Calculated properties

DFT-LDA predicts that polar orthorhombic (Pca21) Hf0.5Zr0.5O2 with Al on 6.25% of the cation sites and P on 6.25% of the cation sites (no applied stress, random alloy modelled by one Hf14Zr14Al2P2O64 SQS, single-domain, axis convention: 1 the longest axis, 3 parallel to P on the fluorite-referenced branch) (remark: not checked against measurements; uncertain, as one strain is very soft) has a d31 of -1.2 pm/V, a d32 of -2.1 pm/V, a d15 of -0.4 pm/V and a d24 of 10.7 pm/V.

DFT (r2SCAN) predicts that Pca2₁ Hf0.25Zr0.75O2 with 6.25% Al on cation sites, compensated by vacancies on 1.56% of O sites (no applied stress, random alloy modelled by one Zr23Hf7Al2O63 SQS, single-domain, axis convention: 1 the longest axis, 3 parallel to P on the fluorite-referenced branch) (remark: not checked against measurements) has a d31 of -3.9 pm/V, a d32 of -3.0 pm/V, a d15 of -4.1 pm/V and a d24 of 14.7 pm/V.